Calculated properties

β-Si3N4(0001) covered with NH2 (6.0 nm⁻²) and NH (6.0 nm⁻²), band of the symmetric N-H stretch of weakly hydrogen-bonded NH2 bonded to Si (4 modes per cell) at the reacting site before the step N-MoF5* + NH3 → N-MoF4(NH2)* + HF (earlier: MoF6 binds at N-H and loses F as HF; one surface proton had also moved), 1.5 nm² per periodic cell
functional: r²SCAN+rVV10
average length of the stretching bonds: 1.012 Å
Cartesian interatomic force constant along the bond: 41.8 eV/Å²
hydrogen-bond length from H to F or N: 2.40 Å

(101) surface of α-cristobalite SiO2 with 4.9 Q³ silanols/nm², band of the O-H stretch of hydrogen-bonded OH bonded to Si (2 modes per cell) at the reacting site before the step Hf-O-H* + HfCl4 → Hf-O-HfCl3* + HCl (earlier: HfCl4 binds at O-H and loses Cl as HCl, then H2O replaces the grafted group's Cl with OH, releasing HCl (three times)), 1.6 nm² per periodic cell
functional: PBEsol
average length of the stretching bonds: 1.004 Å

clean Si0.5Ge0.5(001)-2×1, band of the Si-H stretch of SiH bonded to two Ge and Si (one mode per cell) at the reacting site after the step SiH2Cl2(g) → SiHCl2* + H* (at the two atoms of one dimer (bare Si and bare Si)), 2.5 nm² per periodic cell
functional: rev-vdW-DF2
remark: the product may have lower forms
average length of the stretching bonds: 1.506 Å

Si(100)-(2×1), with one NH2 and one H on each dimer, and every NH2 on the same side of the row, band of the symmetric Mo-O stretch of O bonded to Mo (one mode per cell) at the reacting site after the step N-H* + MoO2Cl2 → N-MoO2Cl* + HCl, 1.2 nm² cell
functional: r²SCAN+rVV10
remark: the product may have lower forms
average length of the stretching bonds: 1.693 Å
Cartesian interatomic force constant along the bond: 48.2 eV/Å²

hydroxylated monoclinic HfO2(-111) slab carrying 2.3 bridging and 2.3 terminal OH groups per square nanometer, band of the symmetric N-C stretch of CH3 bonded to N (mixed with the rock of CH3 bonded to N; one mode per cell) at the reacting site after the step O-H* + SiMe2(NMe2)2 → O-SiMe2(NMe2)* + HNMe2, 1.3 nm² per periodic cell
functional: rev-vdW-DF2
remark: the product may have lower forms
average length of the stretching bonds: 1.491 Å

amorphous Ta2O5 with a surface OH density of 4.7 nm⁻², band of the O-H stretch of hydrogen-bonded OH bonded to Ta (one mode per cell), 1.3 nm² per periodic cell
functional: PBEsol
remark: one small patch, and a learned potential made the glass
average length of the stretching bonds: 1.010 Å

Ge(001)-2×1 with adsorbed H on all spectator sites, band of the symmetric Si-H stretch of SiH3 bonded to Ge (2 modes per cell) at the reacting site after the step Si2H6(g) → SiH3* + SiH3* (at the two atoms of one dimer (bare Ge and bare Ge)), 2.6 nm² per periodic cell
functional: PBEsol
remark: the product may have lower forms
average length of the stretching bonds: 1.500 Å

diamond (111) face with all top-layer carbon atoms singly terminated by hydrogen, band of the antisymmetric C-H stretch of CH3 bonded to Si (6 modes per cell) at the reacting site after the step C-H* + SiMe3(NMe2) → C-SiMe3* + HNMe2, 0.9 nm² per periodic cell
functional: rev-vdW-DF2
remark: the product may have lower forms
average length of the stretching bonds: 1.103 Å